Computed values

Q: What does r²SCAN+rVV10 give for a surface Si atom (bonded to 3 Si, and to F of the adsorbate; 0.3 Å below the adsorbate-free surface's top heavy atom; one of 3 alike) beside reacted SF6 (split into F3S (on Si) and 3 × F (on Si)) on bare Si(100) slab with p(2×2) dimer buckling (at a coverage of 0.85/nm²) (remark: other products may be lower)?
A: The shortest bond length Si-Si is 2.35 Å, the longest bond length Si-Si is 2.42 Å and the bond length Si-F (to the adsorbate) is 1.61 Å.